r2SCAN+rVV10 predicts that cristobalite-like GeSe2(101) surface (space group I-42d) has a surface formation energy of 0.6 J/m^2.

DFT (r2SCAN) predicts that AlRhO3(0001) surface (space group P63/mmc) (remark: may be polar) has a surface formation energy of 2.1 J/m^2.

r2SCAN+rVV10 predicts that Tl5Bi3O(103) surface (space group I4/mcm) (remark: perhaps lowered by a distortion) has a surface formation energy of 0.3 J/m^2.

DFT (r2SCAN) predicts that L10-ordered MnGa(201) surface has a surface formation energy of 1.4 J/m^2.

DFT (r2SCAN) gives Re3N(0001) surface (space group P63/mmc) a surface formation energy of 1.4 J/m^2.

r2SCAN+rVV10 gives RhCuAl2(110) surface (space group Cmme) a surface formation energy of 1.9 J/m^2.

r2SCAN+rVV10 gives Mg9Zn3As4Te6(11-22) surface (space group P3m1) a surface formation energy of 0.7 J/m^2.

r2SCAN+rVV10 gives Ga2Al2GeSb2Te(111) surface (space group C2) (remark: may be polar) a surface formation energy of 0.8 J/m^2.

r2SCAN+rVV10 gives In2(CN2)3(10-10) surface (space group P321) a surface formation energy of 0.8 J/m^2.

r2SCAN+rVV10 predicts that the (10-14) surface of CsNO3 (space group R-3c) has a surface formation energy of 0.0 J/m^2.

DFT (r2SCAN) gives Ag3Ta4O12(110) surface (space group Im-3) a surface formation energy of 1.1 J/m^2.

DFT (r2SCAN) predicts that Pt6Cu5As(011) surface (space group Immm) has a surface formation energy of 1.5 J/m^2.

DFT (r2SCAN) gives IrOs2O6(102) surface (space group P42/mnm) a surface formation energy of 2.0 J/m^2.

r2SCAN+rVV10 predicts that the (001) surface of CdIn35Bi35O (space group Pm) has a surface formation energy of 0.3 J/m^2.

DFT (r2SCAN) gives the (11-2) face of SbO(PO4) (space group C2/c) a surface formation energy of 1.1 J/m^2.

DFT (r2SCAN) gives Ge7Si9(1-10) surface (space group P1) (remark: may be polar) a surface formation energy of 1.4 J/m^2.

DFT (r2SCAN) gives RbScO2(111) surface (space group I-42d) a surface formation energy of 1.0 J/m^2.

DFT (r2SCAN) predicts that the (013) surface of LaPd4B (space group Pnma) has a surface formation energy of 1.4 J/m^2.

DFT (r2SCAN) predicts that Ac2CuGa3(10-11) surface (space group P6/mmm) has a surface formation energy of 1.1 J/m^2.

r2SCAN+rVV10 gives MgPt3(116) surface (space group I4/mmm) a surface formation energy of 2.1 J/m^2.

DFT (r2SCAN) gives Sr5Pt6Ga6(100) surface (space group Im-3m) a surface formation energy of 0.9 J/m^2.

DFT (r2SCAN) predicts that Li12Al13O26(010) surface (space group P-1) has a surface formation energy of 1.6 J/m^2.

r2SCAN+rVV10 gives Ta3S2(001) surface (space group I4/mmm) a surface formation energy of 0.3 J/m^2.

DFT (r2SCAN) gives the (011) surface of NaMnZnIn14As16 (space group C2) a surface formation energy of 0.5 J/m^2.